Calculated properties

Ag2SiTeS4 (space group P1) / r²SCAN+rVV10 / ΔH_f: -0.3 eV/atom
Pt4AgZn5 (space group P4/mmm) / r2SCAN / unscreened Drude plasma frequency ħω_p: 7.04 eV / smallest principal value of unscreened ħω_p: 6.53 eV / negative of the ratio of the real to the imaginary part of the permittivity at 633 nm: 0.58 / solar absorptance of an opaque sample: 32 % / daylight transmission at 10 nm thickness: 34 % / width of the energy range where the principal components of Re ε differ in sign: 0.00 eV
Ta4WMo5 (space group P4/mmm) / r2SCAN / unscreened Drude plasma frequency ħω_p: 7.33 eV / smallest principal value of unscreened ħω_p: 6.85 eV / lowest-energy plasmon: 11.69 eV / negative of the ratio of the real to the imaginary part of the permittivity at 633 nm: 0.18 / solar absorptance of an opaque sample: 35 % / daylight transmission at 10 nm thickness: 23 %
BaInSn6 (space group Amm2) / r2SCAN / unsigned quadrupole coupling constant (QCC) of In: 82.9 MHz / highest zero-field quadrupole resonance frequency of the In nuclei: 13.3 MHz
Nb3Al3N (space group Fd-3m) / r2SCAN / electric field gradient (EFG) V_zz at niobium nuclei: -6.59 ×10²¹ V/m² / Nb quadrupolar asymmetry parameter η_Q: 0.67 / unsigned quadrupole coupling constant (QCC) of Nb: 51.0 MHz / highest zero-field quadrupole resonance frequency of the Nb nuclei: 8.18 MHz / electric field gradient (EFG) V_zz at nitrogen nuclei: -0.11 ×10²¹ V/m² / N quadrupolar asymmetry parameter η_Q: 0.00
BaSr3In4 (space group P4/mmm) / r2SCAN / unscreened Drude plasma frequency ħω_p: 4.35 eV / smallest principal value of unscreened ħω_p: 3.63 eV / lowest-energy plasmon: 9.77 eV / negative of the ratio of the real to the imaginary part of the permittivity at 633 nm: 0.53 / solar absorptance of an opaque sample: 35 % / daylight transmission at 10 nm thickness: 34 %
SrCoAsO6 (space group P312) / HSE06 / computed electronic band gap: 2.1 eV
C6H8N2O (space group P21/c) / r²SCAN+rVV10 / effective hole mass along a direction 5° from the a axis: 2.1 m_0 / hole effective mass at 5° from the normal to the ab plane: 12 m_0 / b-axis hole effective mass: 37 m_0
Cs3Cd2F7 (space group I4/mmm) / r2SCAN / Cs 5p orbital occupancy per atom: 5.9 / cesium 5p band centre (filled states only, valence band top at zero): -5.34 eV / Cd 4d orbital occupancy per atom: 9.9 / cadmium 4d band centre (filled states only, valence band top at zero): -5.14 eV / F 2p orbital occupancy per atom: 5.8 / fluorine 2p band centre (filled states only, valence band top at zero): -1.56 eV
AgHgI2 (space group P-1) / r²SCAN+rVV10 / pressure derivative of the band gap: -119 meV/GPa / computed slope of E_g versus the natural logarithm of volume: 1.85 eV / computed rate of change of the minimum vertical gap with the natural logarithm of volume: 1.28 eV / B: 15.5 GPa
Ca2MnRh3Ge4 (space group P-4m2) / r2SCAN (remark: metallic, and in good metals electrons carry most of the heat) / bulk/shear modulus ratio: 3.47 / longitudinal sound velocity v_L: 4.72 km/s / transverse sound velocity: 2.15 km/s / Debye velocity: 2.43 km/s / Θ_D: 275 K / minimal lattice thermal conductivity (k_min): 0.73 W m-1 K-1
BaDy2MnO5 (space group Pnma) / r²SCAN+U / ΔH_f: -3.3 eV/atom